Computed values

## Ru2N (P42/mnm)
rSCAN results
electronic DOS in a window of about ±0.2 eV centered on the Fermi energy: 0.854 states/eV per atom

## CuTi (P-6m2, #187), -0.8% biaxial strain in the (0001) plane
MACE-MPA-0 (machine-learned potential) results
remark: without LO-TO splitting
ω_max(Γ): 227 cm^-1

## Au3P (P-3m1, #164)
RPBE results
remark: doubtful: it includes the strain energy of another functional's geometry
heat of formation: 0.28 eV per atom

## BiLi2PO6 (R3, #146)
GGA-PBEsol results
V/N: 10.2 Å³ per atom